HSE gives Br substituting for S (site 1 of 2) in a sheet of Zr3S5Te (1 in 20) a work function of 5.10 eV. r²SCAN gives a (110) slab of Ti2ZnAl (P4/mmm) (slab thickness = 9.9 Å) a work function of 4.04 eV. GGA-PBEsol gives a (100) slab of NbIr8 (I4/mmm) (slab thickness = 8.2 Å) a work function of 4.94 eV. MS-B86bl predicts that a (001) slab of Ni4AgS8 (F-43m) (slab thickness = 14.4 Å) has a work function of 5.46 eV. r²SCAN+SOC gives a (11-20) slab of SrLaPt2P2 (P-3m1) (slab thickness = 8.3 Å) a work function of 3.70 eV. LDA predicts that a (110) slab of ReSeTe (F-43m) (slab thickness = 9.0 Å) has a work function of 5.10 eV. optB88-vdW gives the (110) surface of Ta3Nb4Rh (P4/mmm) (11.5 Å film) a work function of 4.86 eV. GGA-PBEsol predicts that a (010) film of Ba3Au4 (about 12 Å thick, with Cu for the outermost Au) has a work function of 2.60 eV. vdW-DF-cx predicts that a (110) slab of Hf2Zr2TiN5 (I4mm) (slab thickness = 9.0 Å) has a work function of 2.11 eV. r²SCAN predicts that a (110) slab of V3Au2 (I4/mmm) (slab thickness = 8.6 Å) has a work function of 4.67 eV. HSE12 gives a (11-20) slab of ScVB4 (P6/mmm) (slab thickness = 6.0 Å) a work function of 4.51 eV. GGA-PBEsol gives a (10-10) slab of Ti5Ru (P6_3/mmc) (slab thickness = 4.7 Å) a work function of 3.85 eV. GGA-PBEsol gives the (10-10) surface of Fe2Si (P-62m) (11.1 Å film) a work function of 4.88 eV. r²SCAN predicts that a thin film exposing the (100) face of LaIrGeN (≈10-Å-thick layer with the outermost Ir substituted by Ru, indices in the ordered crystal's lattice basis) has a work function of 3.48 eV. HSE predicts that a (11-20) slab of epsilon-nickel nitride (slab thickness = 4.5 Å) has a work function of 4.77 eV. GGA-PBEsol gives a (10-10) slab of YbPdPb (P-62m) (slab thickness = 13.5 Å) a work function of 3.42 eV. optB86b-vdW predicts that a (0001) slab of dihafnium selenide (Hf2Se) (P6_3/mmc) (slab thickness = 12.2 Å) has a work function of 4.37 eV. mBEEF gives a (110) slab of Ti2TaSn (P4/mmm) (slab thickness = 4.8 Å) a work function of 4.68 eV. PBEsol+SOC predicts that a thin film exposing the (100) face of SnTe5 (~11 Å thick, outermost Te replaced by S) has a work function of 5.71 eV. HSE predicts that a (001) slab of Pt8Ge (I4/mmm) (slab thickness = 7.9 Å) has a work function of 5.52 eV. LDA predicts that a (11-20) slab of Mo2Ru5 (R-3m) (slab thickness = 6.7 Å) has a work function of 4.31 eV. HSE predicts that a (100) slab of YB (Cmcm) (slab thickness = 8.8 Å) has a work function of 3.78 eV. LDA gives a (100) slab of Y5TeSe5 (C2/m) (slab thickness = 12.2 Å) a work function of 3.52 eV. HSE gives a (010) slab of NbCo (Pnma) (slab thickness = 5.9 Å) a work function of 4.56 eV.